DFT (r2SCAN) gives Zn2In2GaGe [P1] (-0.8% biaxial strain in the (001) plane) a distance from Ga to its farthest first-shell neighbor of 2.736 Å and a lattice strain perpendicular to the (001) planes of 0.550 %.